Simulation summary

uncovered TiN(100) compared with amorphous SiO2 having an OH density of 4.1 nm⁻², initial uptake of tricarbonyl(trimethylenemethane)ruthenium after the inhibitor (tert-butyl)(dimethylamino)dimethylsilane (100 Pa; a full layer wherever it stays), precursor pressure of 10 Pa by transition-state theory on optB88-vdW//r2SCAN+rVV10 (no better than guessing on published processes) (remark: r2SCAN+rVV10 missed its lab check on sticking probabilities; first steps on ideal surfaces, not a film's selectivity; one patch of a glass that a learned potential made; the limits are for a further step that takes 1 s or no time; the reference surface relaxed to a lower form; the slab has a lower form; this approach missed its lab check on selectivity; uptake on SiO2 is rough) -> lower limit of log10 of the uptake rate on TiN(100) over that on SiO2 (150 °C) 13.9, lower limit of log10 of the uptake rate on TiN(100) over that on SiO2 (250 °C) 9.0, lower limit of log10 of the uptake rate on TiN(100) over that on SiO2 (350 °C) 5.6, upper limit of log10 of the uptake rate on TiN(100) over that on SiO2 (150 °C) 20.3, upper limit of log10 of the uptake rate on TiN(100) over that on SiO2 (250 °C) 17.8, upper limit of log10 of the uptake rate on TiN(100) over that on SiO2 (350 °C) 14.8